First-principles data

gas-phase dissociative ionization e⁻ + La(vinyl)3 → La(vinyl)2⁺ + C2H3 + 2 e⁻
functional: ωB97M-V//ωB97X-D3(BJ)
remark: not checked against measurements
thermochemical threshold Eth(0 K): 8.17 eV

gas-phase ion-pair formation e⁻ + SnH2(NMe2) → SnH2⁻ + NMe2⁺ (rearranged) + e⁻
functional: PBE0-D3(BJ)//ωB97X-D3(BJ)
remark: not checked against measurements
thermochemical threshold Eth(0 K): 6.25 eV

the gas-phase dissociative electron attachment e⁻ + CuF(hfac) → Cu(hfac)⁻ + F, hfac: hexafluoroacetylacetonato
functional: ωB97M-V//ωB97X-D3(BJ)
remark: not checked against measurements
thermochemical threshold Eth(0 K): 2.14 eV

gas-phase dissociative electron attachment e⁻ + InMe2(OAc) → InMe(OAc) + CH3⁻
functional: CCSD(T)//ωB97X-D3(BJ)
remark: not checked against measurements
thermochemical threshold Eth(0 K): 2.75 eV

gas-phase dissociative ionization e⁻ + VEt3(OH) → VEt3⁺ (rearranged) + OH + 2 e⁻
functional: B2GP-PLYP-D3(BJ)//ωB97X-D3(BJ)
remark: not checked against measurements; spin-contaminated
thermochemical threshold Eth(0 K): 10.64 eV

the gas-phase dissociative electron attachment e⁻ + GeMe3(NiPr2) → GeMe2(NiPr2)⁻ + CH3
functional: r2SCAN-D4//ωB97X-D3(BJ)
remark: not checked against measurements
thermochemical threshold Eth(0 K): 1.67 eV

the gas-phase dissociative ionization e⁻ + CoFCl(tmeda) → CoCl(tmeda) + F⁺ + 2 e⁻, tmeda: tetramethylethylenediamine
functional: r2SCAN-D4//ωB97X-D3(BJ)
remark: not checked against measurements
thermochemical threshold Eth(0 K): 22.60 eV

gas-phase dissociative ionization e⁻ + Nb(O)H(OiPr)2 → Nb(O)H(OiPr) + OiPr⁺ (rearranged) + 2 e⁻
functional: r2SCAN-D4//ωB97X-D3(BJ)
remark: not checked against measurements
thermochemical threshold Eth(0 K): 10.53 eV